Compound	Space group	Functional	Result
Mg4RhPt3 intermetallic	P4/mmm	DFT (r2SCAN)	dNN(Mg–Rh) 2.67 Å; dNN(Mg–Pt) 2.71 Å
Ni(NO3)2	R-3	r2SCAN+U	dNN(N–O) 1.25 Å; dNN(Ni–O) 2.04 Å
strontium aluminum fluoride SrAlF5	P2_1/c	DFT (r2SCAN)	dNN(Al–F) 1.77 Å; dNN(Sr–F) 2.49 Å
Sr2CdAsP	Cmc2_1	r2SCAN+rVV10	dNN(Cd–As) 2.68 Å; dNN(Cd–P) 2.73 Å; dNN(Sr–As) 3.04 Å